DFT results

Within r2SCAN+rVV10, tetragonal RbAcTe4 (space group P4/nbm) is found to have a shortest Te–Te distance of 2.79 angstrom, a distance between the nearest actinium and tellurium atoms of 3.42 angstrom and a distance between the nearest rubidium and tellurium atoms of 3.77 angstrom.